Calculated properties

* Cu2Pd(0 0 1) surface (I4/mmm, #139), 4.5 Å film: LDA (remark: doubtful) vacuum work function 4.82 eV
* CrB, thin film exposing the (100) face, about 9 Å thick, with W for the outermost Cr: TM vacuum work function 4.99 eV
* PbCa2Br6, S replacing Br (S_{Br}) (next to 1 Ca and 2 Pb) in a sheet, 1 in 18: PBEsol vacuum work function 6.55 eV
* Ni4Ir(1 1 0) surface (I4/m, #87), 11.9 Å film: PBEsol vacuum work function 4.64 eV
* SnPd4Sc2Mg(11-20) surface (R-3m, #166), 11.4 Å film: HSE06 vacuum work function 3.94 eV
* SrCaAuAl (Amm2), (010) surface, 6.5 Å film: r2SCAN vacuum work function 3.08 eV
* RhRu4Ti5(1 1 0) surface (P4/mmm, #123), 4.3 Å film: HSE12 vacuum work function 4.39 eV
* Ti3C(0 1 0) surface (Immm, #71), 12.5 Å film: HSE06 vacuum work function 3.50 eV
* B19 IrW(1 1 0) surface (Pmma, #51), 3.5 Å film: vdW-DF-C09 vacuum work function 4.17 eV
* Ni5Co4(1 0 0) surface (I4/mmm, #139), 3.7 Å film: r2SCAN vacuum work function 4.27 eV
* Al4La3Ge2(0 1 0) surface (C2/m, #12), 4.3 Å film: v2-sregTM vacuum work function 3.11 eV
* Au6SrBa2(10-10) surface (P6/mmm, #191), 21.4 Å film: r2SCAN+SOC vacuum work function 3.23 eV
* Ba2ZnIn, (110) film, about 14 Å thick, with Sr for the outermost Ba: HSE03 vacuum work function 2.92 eV
* MnAlTe4 (P2/m), sheet, 1 layer: optB88-vdW vacuum work function 5.28 eV
* RhBa2(1 0 1) surface (P4_2/mnm, #136), 7.7 Å film: MS-PBEl vacuum work function 1.85 eV
* NiCu4Al5 (P4/mmm), (101) surface, 5.8 Å film: HSE06 vacuum work function 4.27 eV